{"formula": "CuAgCdSiSe₂Te₂", "sg": "P1", "xc": "HLE16", "remark": "doubtful", "⟨ε∞⟩": 6.717, "static refractive index n(0) averaged over directions": 2.592}
{"formula": "ScCo₂Pb", "sg": "Fm-3m", "xc": "r2SCAN+SOC", "magnetic moment [μB per atom]": 0.4}
{"formula": "Fe7Al2", "sg": "P-3m1", "case": "at 3 GPa", "xc": "DFT-r2SCAN", "DOS near EF (about ±0.2 eV) [states/eV per atom]": 0.492, "spin polarization near the Fermi level [%]": -38.57, "maximum atom-resolved spin moment [μB]": 2.619}
{"formula": "Au₅Ag", "sg": "P-62m", "case": "+0.75% shear, axes [0001] and [11-20]", "xc": "PET-OMAD-S (machine-learned potential)", "remark": "without LO-TO splitting", "highest phonon wavenumber at q = 0 (without LO–TO splitting) [1/cm]": 150}
{"formula": "LaTi2Si2N", "sg": "I4/mmm", "xc": "DFT-HSE06", "formation energy from the elements [eV/atom]": -0.6}
{"formula": "RbNa₂SbO₄", "sg": "I-42m", "xc": "DFT-PBEsol", "softest optical mode frequency at q = 0 (negative if unstable) [1/cm]": 93.36, "⟨ε∞⟩": 2.913, "static refractive index n(0) averaged over directions": 1.707, "linear birefringence (e-ray index minus o-ray index)": 0.018}
{"formula": "RaMgPH", "sg": "P3m1", "xc": "DFT-PBEsol", "theoretical min. direct gap [eV]": 2.218}
{"formula": "Ga₇N₃Sb₄", "sg": "R3", "xc": "DFT-HSE06", "formation energy from the elements [eV/atom]": 0.0}
{"formula": "Ga₂Ge", "sg": "C2/m", "xc": "DFT-PBEsol", "remark": "doubtful: the cells may differ in a second way, such as a distortion that only some of them made, so their differences needn't come from the stated change", "volume per atom [A^3/atom]": 18}
{"formula": "MnFe2Si", "sg": "Fm-3m", "case": "-1.6% biaxial strain in the (110) plane", "xc": "PET-OMat-S (machine-learned potential)", "remark": "without LO-TO splitting", "highest phonon wavenumber at q = 0 (without LO–TO splitting) [1/cm]": 376}
{"formula": "GaAl3P3As", "sg": "Pmm2", "xc": "DFT-r2SCAN", "volume per atom [A^3/atom]": 21}
{"formula": "Ga₄AlAs₂N₃", "sg": "P1", "xc": "DFT-PBEsol", "volume per atom [A^3/atom]": 15}